compound & symmetry & case & method & result \\
\hline
In₃MgRh₄ & I4/mmm & neutral Rh vacancy (V_Rh), 32-atom cell & r2SCAN & density of states N(E) averaged over approximately E_F ± 0.4 eV 0.293 states/eV per atom \\
Heusler AlCu₂Sc & - & neutral Cu-on-Al antisite (Cu_Al), 32-atom cell & HSE06 & density of states N(E) averaged over approximately E_F ± 0.4 eV 0.324 states/eV per atom \\
CuNiSn₂ & P3̄m1 & - & r2SCAN & density of states N(E) averaged over approximately E_F ± 0.4 eV 0.392 states/eV per atom \\
IrNb₆Sn & Pm3̄ & substitutional Ga on the Sn site (Ga_Sn), 1 in 4 & HSE06 & density of states N(E) averaged over approximately E_F ± 0.4 eV 0.737 states/eV per atom \\
ScHf2Pt2 & P4/mbm & neutral Pt vacancy, 30-atom cell & HISS & density of states N(E) averaged over approximately E_F ± 0.4 eV 0.713 states/eV per atom \\
As₂HfTi₂Zr & I4mm & - & SOGGA11 & density of states N(E) averaged over approximately E_F ± 0.4 eV 0.583 states/eV per atom \\
L10 VIr & P4/mmm & - & optB88-vdW & density of states N(E) averaged over approximately E_F ± 0.4 eV 1.060 states/eV per atom \\
Y2PdGa & P21/m & - & r2SCAN & density of states N(E) averaged over approximately E_F ± 0.4 eV 0.624 states/eV per atom \\
β-MoB2 & R-3m & - & LDA & density of states N(E) averaged over approximately E_F ± 0.4 eV 0.299 states/eV per atom \\
V3Mo2Ru & P4/mmm & Co substituting for Ru, 1 in 4 & HSE06 & density of states N(E) averaged over approximately E_F ± 0.4 eV 0.464 states/eV per atom; spin polarization around the Fermi energy 5.38 %; total spin magnetic moment of the cell 3.468 μ_B; maximum local spin moment 1.961 μ_B \\
BaGa₄Pd₃ & P4/mmm & - & HISS & density of states N(E) averaged over approximately E_F ± 0.4 eV 0.339 states/eV per atom \\
GdRu₂Si₂ & I4/mmm & substitutional Ga on the Si site (Ga_Si), 10% Ga & r2SCAN & density of states N(E) averaged over approximately E_F ± 0.4 eV 0.484 states/eV per atom; spin polarization around the Fermi energy -2.88 %; total spin magnetic moment of the cell 36.42 μ_B; maximum local spin moment 6.843 μ_B \\